Calculated properties

We ran LAK on r2SCAN geometries on an O atom (bonded to 2 In and 2 Zn; 3.73 Å from the defect) at interstitial H (charge -1; as a hydroxyl; nearest metals In at 2.6 Å, In at 2.6 Å, Ga at 2.7 Å, Ga at 2.8 Å and In at 2.8 Å) in InGaZnO4 (amorphous, low density, 5.24 g/cm³) (remark: such values missed their lab check; a learned potential made the glass; metals trap two of the electrons, and in HSE06 such forms are almost never as stable as charge +1; the sign means little, as η is near 1) and found that its quadrupole coupling C_Q of ¹⁷O is 3.10 MHz.
We ran r2SCAN on an O atom (bonded to 4 Ga at 1.84 to 2.25 Å) in Ga2O3 (amorphous) (defect-free, quenched sample 2) (remark: such values missed their lab check; a learned potential made the glass) and found that its quadrupole coupling C_Q of ¹⁷O is 4.39 MHz and its field-gradient asymmetry η is 0.87.